Relaxed structures from a DFT study of a vacancy of S next to interstitial H in MoS2 (P63/mmc); 2H polytype, at the measured lattice

They can include metastable forms, forms that only their symmetry keeps from distorting, and reference structures, such as a clean host or a free molecule. Many lattices were held, and may come from another functional. Learned potentials proposed many of the starting structures, and made any amorphous part.

A supercell with the defect (1 H, 40 Mo and 79 S atoms, charge +1), relaxed in r2SCAN:
120
Lattice="12.676 0 0 1.5845 -2.7444 -12.324 1.5845 13.7222 0" pbc="T T T"
S 3.139 -1.78 -10.793
S 6.318 -1.811 -10.795
S 9.523 -1.812 -10.795
S 12.7 -1.78 -10.792
S 4.697 0.916 -10.796
S 7.921 0.916 -10.814
S 11.143 0.915 -10.795
S 3.138 3.609 -10.799
S 12.702 3.611 -10.797
S 6.334 3.659 -10.824
S 9.508 3.66 -10.823
S 4.746 6.398 -10.818
S 7.921 6.411 -10.819
S 11.095 6.401 -10.815
S 14.257 6.377 -10.803
S 3.164 9.147 -10.815
S 6.332 9.161 -10.812
S 9.506 9.161 -10.807
S 12.678 9.154 -10.808
H 14.257 0.912 -10.215
Mo 7.921 -0.902 -9.252
Mo 6.326 1.834 -9.267
Mo 9.515 1.835 -9.266
Mo 4.744 4.561 -9.268
Mo 7.92 4.576 -9.269
Mo 11.096 4.563 -9.267
Mo 3.166 7.312 -9.261
Mo 6.331 7.32 -9.264
Mo 9.507 7.32 -9.261
Mo 12.677 7.315 -9.258
Mo 4.742 10.076 -9.262
Mo 7.915 10.071 -9.253
Mo 11.095 10.07 -9.252
Mo 14.266 10.074 -9.26
Mo 1.581 -0.875 -9.222
Mo 4.722 -0.893 -9.236
Mo 11.118 -0.894 -9.234
Mo 3.134 1.813 -9.225
Mo 12.706 1.812 -9.224
Mo 14.259 4.538 -9.24
S 4.739 0.943 -7.684
S 7.92 0.931 -7.707
S 11.102 0.943 -7.683
S 3.181 3.636 -7.685
S 12.661 3.637 -7.685
S 6.336 3.662 -7.712
S 9.504 3.664 -7.712
S 4.752 6.395 -7.71
S 7.918 6.405 -7.71
S 11.09 6.398 -7.708
S 14.26 6.394 -7.702
S 3.167 9.146 -7.706
S 12.682 9.15 -7.703
S 6.327 9.151 -7.706
S 9.505 9.151 -7.702
S 4.724 11.897 -7.682
S 7.914 11.903 -7.697
S 11.095 11.903 -7.696
S 14.285 11.896 -7.681
S 1.583 0.918 -7.646
S 1.584 -0.916 -4.632
S 4.754 -0.915 -4.634
S 7.923 -0.916 -4.635
S 11.091 -0.916 -4.634
S 3.17 1.828 -4.633
S 6.338 1.828 -4.634
S 9.506 1.828 -4.635
S 12.676 1.826 -4.636
S 1.586 4.573 -4.639
S 4.754 4.573 -4.635
S 7.922 4.572 -4.635
S 11.089 4.573 -4.639
S 3.169 7.317 -4.636
S 6.338 7.317 -4.636
S 9.507 7.317 -4.637
S 12.676 7.318 -4.638
S 4.753 10.062 -4.635
S 7.923 10.062 -4.636
S 11.091 10.062 -4.636
S 14.26 10.062 -4.635
Mo 1.584 0.915 -3.079
Mo 4.753 0.914 -3.078
Mo 7.922 0.914 -3.079
Mo 11.091 0.915 -3.08
Mo 3.168 3.659 -3.08
Mo 6.338 3.658 -3.079
Mo 9.508 3.658 -3.081
Mo 12.676 3.658 -3.087
Mo 1.584 6.402 -3.083
Mo 4.753 6.403 -3.08
Mo 7.923 6.402 -3.081
Mo 11.092 6.402 -3.083
Mo 3.168 9.147 -3.08
Mo 6.338 9.147 -3.081
Mo 9.507 9.147 -3.082
Mo 12.676 9.147 -3.081
Mo 4.753 11.892 -3.079
Mo 7.923 11.892 -3.081
Mo 11.091 11.892 -3.08
Mo 14.26 11.892 -3.079
S 3.168 1.83 -1.525
S 6.338 1.829 -1.524
S 9.508 1.83 -1.526
S 12.675 1.834 -1.527
S 1.58 4.572 -1.528
S 4.752 4.573 -1.525
S 7.924 4.573 -1.526
S 11.096 4.571 -1.529
S 3.167 7.316 -1.527
S 6.338 7.318 -1.527
S 9.508 7.317 -1.527
S 12.675 7.316 -1.528
S 1.583 10.061 -1.526
S 4.753 10.061 -1.527
S 7.923 10.062 -1.527
S 11.091 10.062 -1.527
S 3.168 12.808 -1.524
S 6.338 12.806 -1.525
S 9.507 12.806 -1.526
S 12.675 12.808 -1.525
